DFT results

monoclinic calcium ruthenium germanide (Ca2RuGe2) (space group No. 12) by r2SCAN+rVV10 → atomic volume 21.4 A^3/atom
rhombohedral BiFeO3(0001) surface by r2SCAN+U → surface formation energy 1.06 J/m2
monoclinic Er5GeS5 (space group No. 12) by r2SCAN → ρ(300 K) for 8 nm × 8 nm wire (r2SCAN, SOC-corrected where applicable) 46.9 uOhm cm, electron transport relaxation time τtr at room temperature (Drude model, r2SCAN, incl. any SOC correction) 18.5 fs, phonon-limited electrical resistivity at 77 K from the Ziman formula 4.07 uOhm cm, r2SCAN plasma energy including any spin-orbit correction 3.08 eV, d ln ρe-ph/dT at room temperature (r2SCAN, SOC-corrected where applicable) 0.371 % per K, ρ_max/ρ_min over directions (r2SCAN, SOC-corrected where applicable) 1.38
monoclinic FeSbSe (space group No. 14) by perturbation theory (r2SCAN) → optical dielectric constant (AMSET input) 23.4
trigonal calcium silver sulfide (CaAg2S2) (space group No. 164) by Boltzmann equation in r2SCAN+rVV10 → average relative linewidth ⟨Γ/ω⟩ at room temperature from the r2SCAN phonon Boltzmann equation 12.21 %
cubic Hf-Tc-Ir compound Hf2TcIr (space group No. 225) by r2SCAN → G-modulus 114 GPa, Young's modulus 291 GPa
Cr3MoO6 (space group R3) by r2SCAN+U, with HSE06's ε∞ → maximum electromechanical coupling coefficient k_t² 0.4 %, maximum longitudinal piezoelectric voltage coefficient 12.3 mV m/N, max. harvester FoM e31,f²/ε 0.3 GPa, maximum thickness-shear electromechanical coupling coefficient k² 0.3 %
B2 AuCd (space group No. 221) by r2SCAN → magnetization M 0.00 μB per atom
tetragonal barium americium titanium oxide (Ba2AmTiO6) (space group No. 123) by r2SCAN → magnetization M 0.00 μB per atom
tetragonal Ru-Rh compound Ru4Rh5 (space group No. 139) by r2SCAN → bulk modulus B 303 GPa
monoclinic calcium niobium oxide (Ca3Nb2O8) (space group No. 12) by r2SCAN+rVV10 → atomic volume 14.3 A^3/atom
delafossite CuFeO2 by r2SCAN+U, with PBEsol+U's ε∞ → static dielectric constant ε0 17.1
Ta3B2 (space group P4/mbm) by r2SCAN+rVV10 → volumetric mass density 15.01 g/cm^3, ΔE vs. competing phases -35 meV atom⁻¹, atomization energy per atom 8.28 eV atom⁻¹, electronic density of states at the Fermi level N(EF) 0.24 per eV per atom; vs expt.: density 15 g/cm³ (X-ray)
Cu4Se5S (space group Pmmn) by linear response in r2SCAN → EPC constant λ 0.71
monoclinic lithium manganese oxide (LiMn16O32) (space group No. 6) by r2SCAN+U → phonon mean free path at 50% cumulative lattice thermal conductivity at room temperature (BTE, r2SCAN+U) 80.1 nm, Γ_4ph/Γ_total of heat-carrying phonons at room temperature (r2SCAN+U, BTE) 5.0 %
monoclinic Zn(N3)2 (space group No. 5) by G0W0 from r2SCAN (with r2SCAN's spin-orbit coupling added) → smallest direct bandgap in single-shot GW (G₀W₀) with spin–orbit effects 7.10 eV, calculated difference between the direct and fundamental band gaps (G0W0+SOC) 0.02 eV